1. Hg₂SeTe₂Zn in #119: PET-MAD-S 1.6 (machine-learned potential) energy of formation -0.35 eV/atom
2. Ba₃CdFe₂O₆ in #12: vdW-DF-cx energy of formation -2.09 eV/atom